First-principles data

Formula	Symmetry	Theory	E_f [eV atom⁻¹]
Ag4Zn5Al2	P2/m, no. 10	r²SCAN	0.03